Relaxed structures from a DFT study of CH3N adsorbed on Sc/Si-terminated ScSi(010) (axes c < a < b)

They can include metastable forms and reference structures, such as a clean host or a free molecule. Learned potentials proposed many of the starting structures, and made any amorphous part.

A slab (CH3NSc32Si32), relaxed in rev-vdW-DF2 with the first 32 atoms held:
69
Lattice="10.8048 0 0 -0.896 10.7675 0 0 0 25" pbc="T T F"
Sc 0.619 0.673 6
Sc 6.022 0.673 6
Sc 3.096 3.365 6
Sc 8.499 3.365 6
Sc 0.171 6.057 6
Sc 5.574 6.057 6
Sc 2.648 8.749 6
Sc 8.051 8.749 6
Si 3.321 0.673 6.562
Si 8.723 0.673 6.562
Si 0.395 3.365 6.562
Si 5.798 3.365 6.562
Si 2.873 6.057 6.562
Si 8.275 6.057 6.562
Si -0.053 8.749 6.562
Si 5.35 8.749 6.562
Si 4.559 2.019 8.182
Si 9.961 2.019 8.182
Si 1.634 4.711 8.182
Si 7.036 4.711 8.182
Si 4.111 7.403 8.182
Si 9.514 7.403 8.182
Si 1.186 10.095 8.182
Si 6.588 10.095 8.182
Sc 1.858 2.019 8.744
Sc 7.26 2.019 8.744
Sc 4.335 4.711 8.744
Sc 9.738 4.711 8.744
Sc 1.41 7.403 8.744
Sc 6.812 7.403 8.744
Sc 3.887 10.095 8.744
Sc 9.289 10.095 8.744
Sc 4.554 2.024 10.932
Sc 9.962 1.998 10.937
Sc 1.654 4.692 10.921
Sc 4.132 7.404 10.937
Sc 9.526 7.391 10.938
Sc 6.548 10.132 10.907
Sc 7.048 4.74 10.951
Sc 1.158 10.081 10.95
Si 1.854 2.002 11.497
Si 7.254 2.052 11.483
Si 4.352 4.717 11.497
Si 9.748 4.689 11.476
Si 1.433 7.394 11.476
Si 3.854 10.098 11.483
Si 6.847 7.438 11.562
Si 9.257 10.056 11.563
Si 5.995 0.698 13.123
Si 0.235 5.998 13.058
Si 0.608 0.645 13.174
Si 3.105 3.357 13.158
Si 8.505 3.386 13.161
Si 5.601 6.07 13.175
Si 2.629 8.741 13.161
Si 7.988 8.807 13.284
Sc 3.303 0.659 13.579
Sc 8.674 0.719 13.57
Sc 0.402 3.341 13.563
Sc 5.81 3.384 13.579
Sc 2.897 6.052 13.563
Sc 8.383 6.135 13.633
Sc -0.121 8.634 13.633
Sc 5.3 8.793 13.57
N 8.905 7.964 14.665
C 8.518 8.333 16.034
H 7.439 8.17 16.231
H 8.729 9.397 16.264
H 9.081 7.723 16.762

A slab (CH3NSc32Si32), relaxed in rev-vdW-DF2 with the first 32 atoms held:
69
Lattice="10.8048 0 0 -0.896 10.7675 0 0 0 25" pbc="T T F"
Sc 0.619 0.673 6
Sc 6.022 0.673 6
Sc 3.096 3.365 6
Sc 8.499 3.365 6
Sc 0.171 6.057 6
Sc 5.574 6.057 6
Sc 2.648 8.749 6
Sc 8.051 8.749 6
Si 3.321 0.673 6.562
Si 8.723 0.673 6.562
Si 0.395 3.365 6.562
Si 5.798 3.365 6.562
Si 2.873 6.057 6.562
Si 8.275 6.057 6.562
Si -0.053 8.749 6.562
Si 5.35 8.749 6.562
Si 4.559 2.019 8.182
Si 9.961 2.019 8.182
Si 1.634 4.711 8.182
Si 7.036 4.711 8.182
Si 4.111 7.403 8.182
Si 9.514 7.403 8.182
Si 1.186 10.095 8.182
Si 6.588 10.095 8.182
Sc 1.858 2.019 8.744
Sc 7.26 2.019 8.744
Sc 4.335 4.711 8.744
Sc 9.738 4.711 8.744
Sc 1.41 7.403 8.744
Sc 6.812 7.403 8.744
Sc 3.887 10.095 8.744
Sc 9.289 10.095 8.744
Sc 4.535 1.99 10.923
Sc 9.923 2.027 10.938
Sc 1.613 4.688 10.928
Sc 9.547 7.413 10.926
Sc 1.196 10.057 10.939
Sc 6.593 10.128 10.929
Sc 7.013 4.743 10.978
Sc 4.147 7.376 10.989
Si 1.824 1.982 11.445
Si 7.226 2.048 11.53
Si 4.331 4.7 11.492
Si 9.72 4.714 11.506
Si 1.44 7.374 11.525
Si 6.849 7.439 11.45
Si 3.893 10.077 11.508
Si 9.295 10.103 11.48
Si 0.613 0.665 13.143
Si 3.015 3.269 13.052
Si 8.069 8.769 13.124
Si 6.01 0.687 13.171
Si 8.466 3.381 13.192
Si 0.188 6.047 13.17
Si 2.666 8.715 13.193
Si 5.633 6.118 13.275
Sc 3.309 0.652 13.567
Sc 8.728 0.68 13.575
Sc 0.376 3.351 13.566
Sc 8.292 6.094 13.567
Sc -0.047 8.753 13.573
Sc 5.384 8.765 13.575
Sc 5.685 3.431 13.662
Sc 2.944 5.95 13.661
N 4.671 5.137 14.607
H 5.967 3.942 15.871
C 5.312 4.877 15.872
H 6.009 5.684 16.184
H 4.587 4.698 16.683

A slab (CH3NSc32Si32), relaxed in rev-vdW-DF2 with the first 32 atoms held:
69
Lattice="10.8048 0 0 -0.896 10.7675 0 0 0 25" pbc="T T F"
Sc 0.619 0.673 6
Sc 6.022 0.673 6
Sc 3.096 3.365 6
Sc 8.499 3.365 6
Sc 0.171 6.057 6
Sc 5.574 6.057 6
Sc 2.648 8.749 6
Sc 8.051 8.749 6
Si 3.321 0.673 6.562
Si 8.723 0.673 6.562
Si 0.395 3.365 6.562
Si 5.798 3.365 6.562
Si 2.873 6.057 6.562
Si 8.275 6.057 6.562
Si -0.053 8.749 6.562
Si 5.35 8.749 6.562
Si 4.559 2.019 8.182
Si 9.961 2.019 8.182
Si 1.634 4.711 8.182
Si 7.036 4.711 8.182
Si 4.111 7.403 8.182
Si 9.514 7.403 8.182
Si 1.186 10.095 8.182
Si 6.588 10.095 8.182
Sc 1.858 2.019 8.744
Sc 7.26 2.019 8.744
Sc 4.335 4.711 8.744
Sc 9.738 4.711 8.744
Sc 1.41 7.403 8.744
Sc 6.812 7.403 8.744
Sc 3.887 10.095 8.744
Sc 9.289 10.095 8.744
Sc 4.538 2.018 10.937
Sc 9.949 2.031 10.938
Sc 7.016 4.73 10.921
Sc 4.117 7.398 10.931
Sc 9.513 7.425 10.937
Sc 1.227 10.057 10.906
Sc 1.622 4.682 10.951
Sc 6.617 10.109 10.951
Si 7.238 2.028 11.476
Si 4.319 4.705 11.497
Si 9.727 4.733 11.476
Si 1.416 7.37 11.483
Si 6.817 7.42 11.497
Si 3.921 10.091 11.483
Si 1.822 1.983 11.563
Si 9.323 10.134 11.564
Si 8.434 3.424 13.057
Si 2.675 8.724 13.122
Si 6.042 0.681 13.161
Si 3.069 3.352 13.174
Si 0.165 6.037 13.161
Si 5.565 6.065 13.158
Si 8.062 8.777 13.174
Si 0.683 0.615 13.288
Sc 3.37 0.628 13.57
Sc 8.791 0.788 13.634
Sc 0.287 3.288 13.632
Sc 5.774 3.37 13.563
Sc 2.86 6.038 13.579
Sc 8.268 6.081 13.563
Sc -0.003 8.703 13.57
Sc 5.368 8.763 13.579
N 10.569 1.462 14.666
C 0.162 1.113 16.037
H 0.054 0.03 16.25
H 1.217 1.378 16.255
H 10.337 1.655 16.763

A slab (CH3NSc32Si32), relaxed in rev-vdW-DF2 with the first 32 atoms held:
69
Lattice="10.8048 0 0 -0.896 10.7675 0 0 0 25" pbc="T T F"
Sc 0.619 0.673 6
Sc 6.022 0.673 6
Sc 3.096 3.365 6
Sc 8.499 3.365 6
Sc 0.171 6.057 6
Sc 5.574 6.057 6
Sc 2.648 8.749 6
Sc 8.051 8.749 6
Si 3.321 0.673 6.562
Si 8.723 0.673 6.562
Si 0.395 3.365 6.562
Si 5.798 3.365 6.562
Si 2.873 6.057 6.562
Si 8.275 6.057 6.562
Si -0.053 8.749 6.562
Si 5.35 8.749 6.562
Si 4.559 2.019 8.182
Si 9.961 2.019 8.182
Si 1.634 4.711 8.182
Si 7.036 4.711 8.182
Si 4.111 7.403 8.182
Si 9.514 7.403 8.182
Si 1.186 10.095 8.182
Si 6.588 10.095 8.182
Sc 1.858 2.019 8.744
Sc 7.26 2.019 8.744
Sc 4.335 4.711 8.744
Sc 9.738 4.711 8.744
Sc 1.41 7.403 8.744
Sc 6.812 7.403 8.744
Sc 3.887 10.095 8.744
Sc 9.289 10.095 8.744
Sc 4.58 2.002 10.916
Sc 7.035 4.713 10.934
Sc 9.492 7.424 10.913
Sc 1.186 10.093 10.936
Sc 6.589 10.096 10.937
Sc 9.98 2.04 10.963
Sc 1.631 4.709 10.955
Sc 4.096 7.387 10.961
Si 1.865 2.01 11.493
Si 7.285 2.025 11.507
Si 4.343 4.706 11.492
Si 9.729 4.72 11.494
Si 1.402 7.405 11.502
Si 6.789 7.402 11.503
Si 3.887 10.072 11.504
Si 9.29 10.12 11.505
Si 3.176 3.289 13.044
Si 0.084 6.131 13.054
Si 0.631 0.716 13.176
Si 6.039 0.66 13.158
Si 8.542 3.379 13.171
Si 5.532 6.046 13.169
Si 2.641 8.703 13.174
Si 8.033 8.767 13.153
Sc 3.342 0.646 13.57
Sc 8.736 0.689 13.598
Sc 5.829 3.35 13.574
Sc 8.25 6.08 13.573
Sc 5.338 8.736 13.597
Sc -0.077 8.771 13.574
Sc 0.579 3.553 13.84
Sc 2.68 5.854 13.868
N 1.57 4.859 15.183
H -0.19 3.802 15.86
C 0.537 4.664 16.128
H -0.154 5.538 16.248
H 0.895 4.367 17.133

A slab (CH3NSc32Si32), relaxed in rev-vdW-DF2 with the first 32 atoms held:
69
Lattice="10.8048 0 0 -0.896 10.7675 0 0 0 25" pbc="T T F"
Sc 0.619 0.673 6
Sc 6.022 0.673 6
Sc 3.096 3.365 6
Sc 8.499 3.365 6
Sc 0.171 6.057 6
Sc 5.574 6.057 6
Sc 2.648 8.749 6
Sc 8.051 8.749 6
Si 3.321 0.673 6.562
Si 8.723 0.673 6.562
Si 0.395 3.365 6.562
Si 5.798 3.365 6.562
Si 2.873 6.057 6.562
Si 8.275 6.057 6.562
Si -0.053 8.749 6.562
Si 5.35 8.749 6.562
Si 4.559 2.019 8.182
Si 9.961 2.019 8.182
Si 1.634 4.711 8.182
Si 7.036 4.711 8.182
Si 4.111 7.403 8.182
Si 9.514 7.403 8.182
Si 1.186 10.095 8.182
Si 6.588 10.095 8.182
Sc 1.858 2.019 8.744
Sc 7.26 2.019 8.744
Sc 4.335 4.711 8.744
Sc 9.738 4.711 8.744
Sc 1.41 7.403 8.744
Sc 6.812 7.403 8.744
Sc 3.887 10.095 8.744
Sc 9.289 10.095 8.744
Sc 9.981 1.998 10.916
Sc 1.637 4.711 10.936
Sc 4.088 7.422 10.913
Sc 1.185 10.094 10.937
Sc 6.586 10.095 10.933
Sc 4.574 2.036 10.96
Sc 7.039 4.713 10.955
Sc 9.494 7.382 10.963
Si 1.881 2.021 11.504
Si 7.266 2.012 11.492
Si 4.333 4.719 11.503
Si 9.748 4.704 11.493
Si 1.385 7.4 11.504
Si 6.802 7.409 11.495
Si 3.886 10.117 11.503
Si 9.285 10.069 11.507
Si 8.582 3.291 13.043
Si 5.493 6.138 13.057
Si 0.634 0.657 13.157
Si 6.03 0.715 13.168
Si 3.143 3.376 13.173
Si 0.131 6.041 13.177
Si 8.04 8.704 13.172
Si 2.629 8.764 13.152
Sc 8.741 0.643 13.573
Sc 3.332 0.686 13.596
Sc 0.425 3.346 13.57
Sc 2.848 6.079 13.575
Sc -0.068 8.734 13.598
Sc 5.324 8.771 13.574
Sc 8.105 5.859 13.837
Sc 5.984 3.573 13.867
N 6.885 4.763 15.181
H 7.802 6.598 15.86
C 7 5.805 16.128
H 6.076 6.427 16.246
H 7.323 5.471 17.133
